First-principles data

According to DFT-LDA, the (010) surface of BaO3 in Aea2 (14.3 Å film) (remark: doubtful: it includes the strain energy of another functional's geometry) has a γ_surf of 0.49 J/m^2.
According to optB88-vdW, the point defect Pt_Fe (site 2 of 4) in MnFe4PdNi4 in P4mm (25% Pt) (remark: doubtful) has a M_tot per cell of 14.25 Bohr magnetons.
According to BEEF-vdW, ZrTi2Co2Si3 in Cmcm (remark: doubtful: it includes the strain energy of another functional's geometry) has an alloy formation enthalpy from the Cmcm parent compounds Zr3Co2Si3 and Ti3Co2Si3 of 6.901 meV atom⁻¹.
According to hybrid DFT (HSE06), a (100)-oriented surface of NaO2Cl in C2/c (14.5 Å film) has an electron affinity χ of 1.62 eV.
According to DFT (r2SCAN), S substituting for N in Zr3InN2 in P63/mmc (1 in 12) has a cell length a of 3.285 Å, a c lattice constant of 20.48 Å, an average distance from the dopant site to its 6 nearest neighbors of 2.484 Å and a relative change in volume per atom of 2.178 %.
At the DFT (r2SCAN) level, Zr2CoNi9 in P4/mmm shows a cell length a of 3.672 Å and a c lattice constant of 10.79 Å.
According to r2SCAN+rVV10, Mn substituting for V in VIn2AlO6 in R3 (1 in 4) has a M_tot per cell of 10 Bohr magnetons and a maximum spin magnetic moment on a single atom of 4.002 Bohr magnetons.
According to DFT (r2SCAN), a (100)-oriented surface of Cs2NiCl5 in I4mm (7.2 Å film) has a γ_surf of 0.14 J/m^2.
According to HSEsol+SOC, a (100)-oriented surface of AuAsO4 in I-4 (15.1 Å film) (remark: doubtful: it includes the strain energy of another functional's geometry) has a γ_surf of 0.41 J/m^2.
At the HISS level, the (010) surface of Mg2MnGaN4 in Pmn21 (11.4 Å film) (remark: doubtful: it includes the strain energy of another functional's geometry) shows a γ_surf of 1.38 J/m^2.
According to rev-vdW-DF2, a (110)-oriented surface of ThAu2In in Fm-3m (12.5 Å film) (remark: doubtful: it includes the strain energy of another functional's geometry) has a γ_surf of 1.19 J/m^2.
According to hybrid DFT (HSE06), a (001)-oriented surface of TiPd4 in I4/m (7.7 Å film) has a work function Φ of 4.59 eV.
At the r2SCAN+rVV10 level, the point defect P_Se (site 2 of 2) in Pt3Se4 in R-3m (1 in 16) shows a cell length a of 3.733 Å, a c lattice constant of 34.85 Å, an average distance from the dopant site to its 3 nearest neighbors of 2.236 Å and a relative change in volume per atom of 0.165 %.
At the r2SCAN+rVV10 level, the point defect Ni_Ti in 1T-titanium disulfide (1 in 9) shows a cell length a of 3.393 Å, a c lattice constant of 5.755 Å, an average distance from the dopant site to its 6 nearest neighbors of 2.307 Å and a relative change in volume per atom of -0.791 %.
According to SCAN+rVV10, ordered Hf0.5ZrTi0.5MoO6 in P1 has a maximum spin magnetic moment on a single atom of 1.677 Bohr magnetons.
At the DFT (PBEsol) level, a (110)-oriented surface of Ta3Mo in Fm-3m (9.2 Å film) shows a D(E) averaged from about 0.2 eV below to about 0.2 eV above E_F of 0.999 states/eV per atom.
According to DFT (r2SCAN), the point defect Vac_In⁰ (4-fold site) in BaIrPdIn2 in P4/nmm (30-atom cell) has an average outward relaxation of the first-neighbor shell around the defect of 0.150 Å and a maximum change in position of a host atom of 0.182 Å.
At the hybrid DFT (HSE06) level, the point defect In_Pb (site 3 of 3) in Pb5CdS6 in C2/m (1 in 15) shows a theoretical largest gap near E_F of 0.746 eV and a theoretical E_LUMO − E_HOMO of 0.000 eV.
According to r2SCAN+D3(BJ), ordered Al0.25Ga0.75Te0.75S0.25 in Cm has a theoretical E_g of 1.02 eV.
At the optB88-vdW level, ordered SnS0.75Se0.25Te in Cm shows a D(E) averaged from about 0.4 eV below to about 0.4 eV above E_F of 0.410 states/eV per atom.
According to DFT (r2SCAN), a (001)-oriented surface of alpha-sodium antimony disulfide (11.3 Å film) has an electron affinity χ of 3.87 eV.
At the r2SCAN+rVV10 level, InAl3N4 in Amm2 shows a theoretical largest gap near E_F of 2.414 eV and a theoretical E_LUMO − E_HOMO of 2.414 eV.
At the DFT (r2SCAN) level, YScTe in P4/nmm shows a formation energy of -1.03 eV per atom.
At the hybrid DFT (HSE06) level, Ga substituting for Zn (site 2 of 2) in Zn3Ta2O8 in C2/c (1 in 6) shows a substitutional energy of 1.62 eV.
At the DFT-LDA level, a (110)-oriented surface of HC2N3 in Cmc21 (11.6 Å film) shows an ionization potential of 6.96 eV.
At the BEEF-vdW level, TiVS3 in P21/m shows a D(E) averaged from about 0.4 eV below to about 0.4 eV above E_F of 0.694 states/eV per atom.
According to rev-vdW-DF2, a (10-11)-oriented surface of tungsten diboride in R-3m (12.3 Å film) has a work function Φ of 4.85 eV.
At the DFT (r2SCAN) level, a (100)-oriented surface of KSnH in Ama2 (7.0 Å film) shows an ionization potential of 2.63 eV.
At the DFT (r2SCAN) level, the point defect Vac_Al⁰ in ordered ZrPdAgIn0.5Al0.5 in P-4m2 (32-atom cell, from the pure elements) shows a formation energy of 2.74 eV.
At the hybrid DFT (HSE06) level, Pb4Zr3TiO12 in Cm shows a formation energy of -2.49 eV per atom.
According to DFT (PBEsol), a (10-11)-oriented surface of MgNi6Ge6 in P6/mmm (7.6 Å film) has a D(E) averaged from about 0.2 eV below to about 0.2 eV above E_F of 0.527 states/eV per atom.
According to hybrid DFT (HSE06), the point defect In_Al in YAg8Al4 in C2/m (1 in 8) has a D(E) averaged from about 0.4 eV below to about 0.4 eV above E_F of 0.286 states/eV per atom.